| compound | space group | case | method | remark | result |
|---|---|---|---|---|---|
| α-cristobalite SiO<sub>2</sub>(101) with 4.9 Q3 silanols (single Si-OH) per nm² | - | reaction O-Fe(iPr-amd)* + H2O + H2O → O-Fe(OH)* + HiPr-amd + H2O (co-reactant's ligand exchange; following O-H* + Fe(iPr-amd)2 → O-Fe(iPr-amd)* + HiPr-amd; the grafted Fe is bonded to one O and one OH of the surface; iPr-amd = N,N'-diisopropylacetamidinato), 1.63 nm² supercell | HSE06-D3(BJ)//r2SCAN+rVV10 | not checked against measurements | co-adsorption energy of both molecules before reaction (negative if bound) -1.34 eV; reaction energy (from the separated reactants to the separated products) 0.81 eV; reaction energy (from the separated reactants to the separated products, at the best site found) 0.47 eV; reaction energy (from the separated reactants to the adsorbed products, before desorption) -1.34 eV; desorption energy of both gaseous products 2.16 eV |
| InAlP2 (P-4m2) with Si on 6.25% of the In sites (6.8×10²⁰ cm⁻³) | - | ordered alloy, periodic array of neutral dopants, at the undoped r2SCAN lattice, no spin-orbit coupling | LAK on r2SCAN geometries | not checked against measurements | Fermi level above the conduction band edge (undoped host with as many electrons in rigid bands) 0.248 eV; density of states at the Fermi level (undoped host with as many electrons in rigid bands) 5.2e+21 per eV per cm³ |
| SiF<sub>2</sub>CH<sub>3</sub>(a) → SiFCH<sub>3</sub>(a) + F(a) on CoSi<sub>2</sub>(110)-Co/Si | - | - | optB88-vdW//rev-vdW-DF2 | the same calculation in rev-vdW-DF2 missed its lab check | activation barrier from the adsorbed reactant 0.46 eV |
| a free-standing (010) film of 6 cation layers cut from polar orthorhombic (Pca21) HfO2 | - | polar axis c, 2×1 cell, bare, doped with 2 La for Hf and 1 O vacancy per 53 Å² cell, dopants in the outermost cation layer at the face with the higher vacuum level before doping | LDA on r2SCAN+rVV10 geometries | not checked against measurements; includes a lasting rearrangement of the host | solution energy (taking up hexagonal La2O3 and giving off monoclinic HfO2) -0.780 eV per La; change on doping in the vacuum-level step (face with the higher vacuum level before doping minus face with the lower vacuum level before doping) -2.22 eV |
| hydroxylated monoclinic HfO2(-111), with 2.3 terminal OH and 2.3 bridging OH per nm² | - | gain peak (mostly the O-H stretch of weakly hydrogen-bonded OH bonded to Hf) in the infrared difference spectrum (after less before, reacting groups only, field normal to the surface, 20 cm-1 line width) of the step O-H* + RuCp2 → O-Ru(C5H5)* + CpH, 1.3 nm² cell | r2SCAN+rVV10 | such values missed their lab check in r2SCAN+rVV10; the product may have lower forms | harmonic wavenumber 3778 cm-1 |
| Ga-substituted SrZrO<sub>3</sub> perovskite (2 Ga replacing Zr, 1 O vacancy, 8-f.u. cell) | - | lowest-energy supercell configuration found, free of stress, orthorhombic Amm2, pseudocubic cell edges a ≤ b ≤ c | r2SCAN+rVV10 | not checked against measurements; includes local shifts around the defects | mean polar displacement of Zr along a 0.008 Å; mean polar displacement of Zr along b 0.008 Å; mean polar displacement of Zr along c 0.000 Å |
| bixbyite In<sub>2</sub>O<sub>3</sub> | - | Bi-for-In substitution (Bi<sub>In</sub>), charge +1, spin 1/2, on the In site with 6 O at a mean 2.19 Å, about C2 symmetry, nucleus: In with 6 O at 2.12 to 2.26 Å, 3.42 Å from the atom with the most spin, mean of 2 alike | DD-PBE0 on HSE06 geometries | - | net spin on the atom (in its Voronoi cell) -0.001 electrons |
| amorphous In-Ga-Zn oxide (In:Ga:Zn = 1:1:2) | - | O atom (bonded to 2 In and 2 Zn; 2.75 Å from the defect) at an O vacancy (charge +2; the missing O was bonded to 4 In; nearest metals In at 2.3 Å, In at 2.4 Å, In at 2.4 Å, Zn at 2.8 Å and In at 3.3 Å) | LAK on r2SCAN geometries | such values missed their lab check; a learned potential made the glass; includes a lasting rearrangement of the glass | quadrupole coupling C_Q of ¹⁷O 2.65 MHz |
| O interstitial near the interfaces of a HfO<sub>2</sub>/SiO<sub>2</sub>/Si(001) gate stack | - | Δz = 0.8 Å into Si from interface 1 (top (001) face, Si against SiO<sub>2</sub>), 2 Si bonded in the 0 state, 2 Si in the -2 state | HSE | one site in one model; the defect moves or rebonds away from this site | net spin moment (charge state 0) 0.00 μB; length of the O atom's shortest bond, to Si (charge state 0) 1.619 Å; intrinsic atomic orbital (IAO) charge of the O atom (charge state 0) -0.92 e |
| cubic SrTiO<sub>3</sub> | #221 | W at an interstitial site (W<sub>i</sub>) | HSE | a lower state may be missing; spin-orbit coupling matters here, and is left out; less sure for a partly filled d or f shell; a charge may not be stable; the host's gap is unsure; this method missed its lab check | transition level above valence band (+5/+4) 2.80 eV; transition level below conduction band (+5/+4) 0.53 eV; transition level above valence band (+4/+3) 3.03 eV; transition level below conduction band (+4/+3) 0.30 eV |
| H-adsorbed β-Si<sub>3</sub>N<sub>4</sub>(0001) (rearranged, initially bare, 18.7 atoms/nm²) | - | 1.50 nm² supercell | r2SCAN+rVV10 | a rebuilt layer, which a real surface needn't reach; from a provisional projection | mean ICOHP of the intact back bonds to N before the modification (lifted surface Si bonded to 3 H of the added atoms) -8.11 eV; mean ICOHP of the intact back bonds to N after the modification (lifted surface Si bonded to 3 H of the added atoms) -7.59 eV |
| a-InZnO (In:Zn = 1:3) | - | O atom (neighbours Zn at 1.86 Å (which has 4 O), Zn at 1.91 Å (5 O), In at 2.04 Å (5 O); H at 2.17 Å; 2.16 Å from the defect) at an O vacancy with one H 2.5 Å away (charge -1; as H on metal; the missing O was bonded to 1 In and 3 Zn; the metals nearest to the vacant site are Zn at 1.5 Å, Zn at 1.7 Å, In at 2.1 Å, Zn at 2.1 Å and Zn at 3.1 Å) | r²SCAN | not checked against measurements; a learned potential made the glass; it may ionize in a larger cell; metals trap two of the electrons, and in HSE06 such forms are almost never as stable as charge +1; without the cell's charged background, about 0.2 eV higher per unit of positive charge; with the core hole its sign may differ | initial-state O 1s binding-energy shift (relative to its element's mean in the defect-free film) -0.76 eV; initial-state O 1s binding-energy shift (relative to the same atom without the defect) -0.96 eV |